Calculated properties

Q: What does hybrid DFT (HSE06) give for C interstitial inside the layer of free-standing monolayer 2H-MoS2 (remark: the same atoms are lower as another defect; not checked against measurements)?
A: The binding energy of the free neutral atom to the sheet (positive if bound) is 2.63 eV.

Q: What does rev-vdW-DF2 give for the O adatom on freestanding monolayer 2H-WSe2 under 2% biaxial tensile strain (remark: the same atoms are lower as another defect; not checked against measurements)?
A: The binding energy of the free neutral atom to the sheet (positive if bound) is 2.77 eV.

Q: What does rev-vdW-DF2 give for Se adsorbed on free-standing single-layer 2H-MoSe2 (remark: not checked against measurements)?
A: The binding energy of the free neutral atom to the sheet (positive if bound) is 1.51 eV.